Simulation summary

Q: What does r²SCAN give for Zr on a Hf site at the (-111) twin boundary of monoclinic HfO2 (substituting for Hf 1.0 Å from the boundary plane, charge 0, one solute atom per 1.32 nm²) (remark: not checked against measurements)?
A: The energy change on moving the solute from a substitutional site in bulk HfO2 to the segregation site is -0.11 eV.

Q: What does HSE give for a Mg-for-Ti substitution paired with a F-for-O substitution (Mg_Ti–F_O) in anatase titania (I41/amd) (charge 0, spin 1/2, about C2v symmetry, nucleus: Ti with 6 O at 1.84 to 2.07 Å, 2.07 Å from the atom with the most spin, mean of 2 alike) (remark: this charge is never the stable one)?
A: The principal value of A(⁴⁷Ti) with the smallest magnitude is 2.97 MHz, the ⁴⁷Ti hyperfine matrix eigenvalue with the second-largest absolute value is 3.46 MHz, the largest-magnitude principal value of the ⁴⁷Ti hyperfine tensor is 3.58 MHz and the core correction A_1c to the isotropic ⁴⁷Ti HFCC is -1.16 MHz.

Task: estimate the r²SCAN result for a H interstitial defect paired with a Mg-for-Si substitution (H_i–Mg_Si) in β-silicon nitride (in its lowest form at each charge) (remark: the supercell may bias an open shell's anisotropy; not checked against measurements).
Answer: slope of the defect formation energy versus biaxial strain in the (001) plane (tensile positive) for charge state 0 -300 meV/%, dE_f/dε for uniaxial stress ∥ [100] (ε > 0 in tension, q = 0, min. over orientations) -158 meV/% and dE_f/dε for uniaxial stress ∥ [100] (ε > 0 in tension, q = 0, max. over orientations) -40 meV/%

Task: estimate the G0W0@ωB97X-D3(BJ)//ωB97X-D3(BJ) result for gaseous Hf(SiH3)(NMe2)3 (name: tris(dimethylamido)(silyl)hafnium) (remark: not checked against measurements).
Answer: ionisation energy of occupied level 13, counted from the highest, degenerate levels grouped 20.0 eV, ionisation energy of occupied level 14, counted from the highest, degenerate levels grouped 23.0 eV, ionisation energy of occupied level 15, counted from the highest, degenerate levels grouped 27.2 eV and ionisation energy of occupied level 16, counted from the highest, degenerate levels grouped 39.2 eV

Q: What does r²SCAN give for an As vacancy with 2 added H near the interface of Al2O3 on Ga-terminated GaAs(001) (1.7 Å into the GaAs from interface 1, the upper cation-terminated (001) face of GaAs against Al2O3) (remark: one site in one model; one charge is only metastable; the passivant doesn't stay bonded at the defect; the defect moves or rebonds away from this site; includes a wider rearrangement of the stack; its depth differs with its charge; the same calculation in HSE06 missed its lab check)?
A: The Fermi level position above the GaAs VBM where the stable charge state changes between +3 and +1 is -0.70 eV and the Fermi level position above the GaAs VBM where the stable charge state changes between +2 and +1 is -1.56 eV.

Q: What does r2SCAN+rVV10 give for the band of the antisymmetric C-H stretch of CH3 bonded to Ir (2 modes per cell) at the reacting site before the step Me* → CH2* + H* (earlier: Me is adsorbed alone) on bare Ir(111) (1.0 nm² cell) (remark: such values missed their lab check in r2SCAN+rVV10)?
A: The intensity-weighted band center in the harmonic approximation is 3105 cm-1, the 0→1 transition wavenumber (Morse oscillator estimate) is 2972 cm-1 and the harmonic vibrational frequency upon H-to-D isotopic substitution is 2301 cm-1.

Task: estimate the r2SCAN ΔSCF on r2SCAN+rVV10 geometries result for a Ge atom (bonded to 4 Cl, and to Si of the surface) of intact adsorbed GeCl4 on bare, unpassivated NiSi(010) (space group No. 62, Pnma setting, b shortest) (coverage 0.89 per nm²) (remark: not checked against measurements; the thin slab distorts; the surface is metastable, as it has a lower form; partly dissociated, with a bond stretched by over 18%; a 3p hole stands in for the 3d one; at best metastable, as a reacted form is lower).
Answer: Ge 3d5/2 BE shift from Ge with 4 bonded Cl neighbors in GeCl4 vapor (WF of the adsorbate-free surface added) -4.26 eV, initial-state Ge 3d5/2 binding energy shift (vs. Ge bound to 4 Cl in gaseous GeCl4, work function of the adsorbate-free surface added) -1.21 eV and final-state (FS) term of the Ge 3d5/2 CLS (ref. Ge bound to 4 Cl in GeCl4 gas, adsorbate-free surface WF added) -3.05 eV

Q: What does r2SCAN+rVV10 give for the band of the symmetric stretch of H bonded to B and Ge (one mode per cell) at the reacting site after the step B2H6(g) → BH3* + BH3(g) (at two bonded surface atoms (bare Ge and bare Ge)) on otherwise H-passivated (110) surface of Si (1.3 nm² cell) (remark: the product may have lower forms)?
A: The ω_harm is 1562 cm-1 and the harmonic vibrational frequency upon H-to-D isotopic substitution is 1129 cm-1.